First-principles data

We ran r2SCAN meta-GGA on Mg2Ag2Au3 (C2/m) and found that its bulk modulus is 102 GPa.
We ran r2SCAN meta-GGA on intermetallic WFe2 (Fd-3m, No. 227) and found that its mean Bader basin volume (W) is 16.3 Å³ and its mean Bader basin volume (Fe) is 11.1 Å³.
When intermetallic ScZrZn2Ga2 (P-3m1, No. 164) is calculated with r2SCAN meta-GGA, the plasma frequency is 3.47 eV, the rms Fermi velocity is 4.49 ×10⁵ m/s, the resistivity times mean free path is 19.5 ×10⁻¹⁶ Ω m², the lowest plasma frequency is 2.89 eV, the highest plasma frequency is 3.73 eV and the resistivity times mean free path along best axis is 17.3 ×10⁻¹⁶ Ω m².
When C24H18N6O2 (P-1, No. 2) is calculated with r2SCAN+rVV10, the electron mass (at 8° from [110]) is 1.9 m_e and the electron mass (at 19° from [1−10]) is 4.4 m_e.
We ran r2SCAN+rVV10 on Hg2I3Cl (Pmm2, No. 25) and found that its energy of formation is -0.43 eV per atom.
We ran r2SCAN meta-GGA on intermetallic CoNi2 (P21/m, No. 11) and found that its states at the Fermi level is 1.07 per eV per atom.
We ran r2SCAN+rVV10 on strontium gallium tin nitride (Sr2GaSnN) (P21/m, No. 11) and found that its volume is 25.3 Å³ per atom.
When YSc12Zr5 (C2/m) is calculated with r2SCAN meta-GGA, the states at the Fermi level is 1.07 per eV per atom.